Simulation summary

In experiments on unstrained InP (F-43m), the electron mass is 0.078 m_e (298 K). zinc-blende indium monophosphide (space group F4̄3m) (+1.5% strain applied along the [110] axis) was studied in GLLB-SC, where its electron effective mass equals 0.07 m_e.
trigonal HfN₃V₂ (space group P3̄m1) was studied in vdW-DF-cx, where its average DOS within approximately ±0.2 eV of the Fermi level equals 0.692 states/eV per atom.
tetragonal GaO₈P₂Sc (space group P4̄) was studied in PBEsol, where its volume equals 17.0 A^3/atom.
Mn3FeCo12 (space group P4/mmm) was studied in MEAM (force field), where its lowest zone-centre optic mode frequency (negative when imaginary) equals 74.89 cm⁻¹.
Within PBE, tetragonal AsIn₂P (space group P4̄m2) is found to have an arithmetic mean of the Voigt and Reuss shear moduli of 27.36 GPa, a Hill Young's modulus EH of 70.06 GPa, a relative total energy (P3m1 phase taken as zero) of -7.05 meV per atom, an isotropic Poisson ratio (VRH) of 0.280, a calculated Vickers hardness (empirical relation) of 4.132 GPa and a polycrystalline longitudinal sound velocity of 4.245 km s⁻¹.
rhombohedral InN₂Sc (space group R3̄m) was studied in PBEsol, where its electron effective mass equals 0.41 m_e.
Within PBEsol, CsSn2AsBr2 (space group P-6m2) is found to have a second-order elastic constant C44 of 19.25 GPa, an isotropic Poisson ratio (VRH) of 0.322, a polycrystalline longitudinal sound velocity of 3.008 km s⁻¹, a vt (polycrystal) of 1.540 km s⁻¹ and a Debye temperature ΘD from the average sound velocity of 161.3 K.
Experimentally, K0.5Na0.5NbO3 (alloy, Amm2) at ambient pressure has a density of 4.46 g/cm³ (hot-pressed, dense ceramic). rhombohedral KNaNb₂O₆ (space group R3) (pressurized to 2 GPa) was studied in PBEsol, where its lattice parameter along the a axis equals 5.581 angstrom, its unit-cell edge length c equals 13.74 angstrom, its density ρ equals 4.620 g/cm^3, its avg. NN distance rNN equals 2.049 angstrom and its ⟨dNN⟩ (K site, 6-fold coordination) equals 2.715 angstrom.
Within PBEsol, monoclinic Mo₃W₂ (space group C2/m) is found to have a volume of 15.5 A^3/atom.
Within LDA, trigonal S₂Se₂SnTi (space group P3m1) is found to have a lowest zone-centre optic mode frequency (negative when imaginary) of 29.28 cm⁻¹.
Within LDA, trigonal SeTe₃VW (space group P3m1) is found to have a net magnetic moment μ of 0.12 Bohr magnetons per atom.
Within PBE+D3(BJ), trigonal SSe₃W₂ (space group P3m1) (+0.5% strain applied along the [11̄00] axis) is found to have a lattice parameter along the a axis of 3.255 angstrom, a unit-cell edge length c of 12.60 angstrom, a density ρ of 9.169 g/cm^3, an avg. NN distance rNN of 2.493 angstrom, a shortest bond length from W to its first coordination sphere of 2.419 angstrom and a distance from tungsten to the furthest atom in its first coordination sphere of 2.539 angstrom.